Computed values

At the DD-PBE0 on HSE06 geometries level, a Mn_Ga center in GaP (charge state 0, S = 2, approximately C_3v symmetry) shows a total spin population on the Ga atoms of 0.13 electrons, a total spin population on the Mn atoms of 4.22 electrons and a total spin population on the P atoms of -0.35 electrons.
According to HSE06, S_N–V_Ga in GaN (spin-3/2 defect with charge +1 in a roughly C_3v configuration) (remark: the ground state is unsure) has a total spin population on the Ga atoms of -0.01 electrons, a total spin population on the N atoms of 2.91 electrons and a total spin population on the S atoms of 0.10 electrons.
According to DD-PBE0 on HSE06 geometries, Li on Ga's site next to Ti on Ga's site in beta-Ga2O3 (C2/m) (charge +1, spin 1, on the Ga site with 4 O at a mean 1.84 Å and the Ga site with 6 O at a mean 2.00 Å, about C1 symmetry) has a total spin population on the Ga atoms of -0.04 electrons, a total spin population on the Li atoms of -0.01 electrons, a total spin population on the O atoms of 2.05 electrons and a total spin population on the Ti atoms of 0.00 electrons.
At the DD-PBE0 on HSE06 geometries level, Ga on Mg's site next to a vacancy of Mg in MgO (Fm-3m) (charge 0, spin 1/2, about Cs symmetry) (remark: HSE06, which gave the structure, may spread the hole too far) shows a total spin population on the Ga atoms of 0.00 electrons, a total spin population on the Mg atoms of -0.01 electrons and a total spin population on the O atoms of 1.01 electrons.